| Formula | System | Method | Remark | Result |
|---|---|---|---|---|
| reaction Al(CH3CH(CH2)CH3)2(hfac)* → Al(CH3CH(CH2)CH3)(hfac)* + CH3CH(CH2)CH3* on Al-terminated θ-CuAl2(001) | hfac: hexafluoroacetylacetonate | rev-vdW-DF2 | this method puts whole depositions too far uphill | reaction energy (each species adsorbed separately) -0.39 eV |
| surface reaction Al(CH₃)₂Cl₂(ads) + Rh(PF₃)₂(ads) → Rh(CH₃)(PF₃)₂(ads) + Al(CH₃)Cl₂(ads) on Al/Rh-terminated RhAl(110) | - | optB88-vdW//rev-vdW-DF2 | this method puts whole depositions too far uphill | reaction energy (each species adsorbed separately) 0.19 eV |
| β-Si3N4(0001) with 6.0 NH2 and 6.0 NH per nm² | reaction N-SiH2Cl* + N2H4 → N-SiH2(NHNH2)* + HCl (co-reactant's ligand exchange; following N-H* + SiH2Cl2 → N-SiH2Cl* + HCl; the grafted Si is bonded to one NH of the surface), 1.50 nm² cell | RPBE//r²SCAN+rVV10 | not checked against measurements; other bonds change too | reaction energy (from the separated reactants to the separated products) 0.69 eV; reaction energy (from the separated reactants to the adsorbed products, before desorption) 0.11 eV; desorption energy of the gaseous product 0.58 eV |
| clean W(110) surface | reaction Mo(NMe2)4 → C8H23MoN4* + H* (by C-H scission; Mo(NMe2)4 = tetrakis(dimethylamido)molybdenum) at a full inhibitor layer of acetylacetone (enol) (bound by Hacac → C5H7O2* + ½ H2; 2.7 per nm²), 1.48 nm² cell | rev-vdW-DF2//r²SCAN+rVV10 | not checked against measurements; a product has no bond to the surface, and might desorb | reaction energy (from the separated reactants to the adsorbed products) 0.01 eV |
| surface reaction (CH₃)₃CNH₂_ads → (CH₃)₃CNH_ads + H_ads on single-crystal Mo(111) | - | RPBE//rev-vdW-DF2 | not checked against measurements | reaction energy (each species adsorbed separately) -0.35 eV |
| elementary step TaCl₅* + SiI₃* → TaCl₄* + SiClI₃* on Si-terminated TaSi₂(101̄2) | - | RPBE//rev-vdW-DF2 | this method puts whole depositions too far uphill | reaction energy (each species adsorbed separately) 0.65 eV |
| reaction Ru(chd)(CO)3* → Ru(CO)3* + chd* on Ru/Si-terminated CsCl-type RuSi(110) | chd: 1,3-cyclohexadiene | optB88-vdW//rev-vdW-DF2 | this method puts whole depositions too far uphill | reaction energy (each species adsorbed separately) -1.84 eV |
| surface reaction COH* → CO* + H* on the Al-terminated γ-TiAl(110) surface | - | rev-vdW-DF2 | not checked against measurements | reaction energy (each species adsorbed separately) -0.92 eV |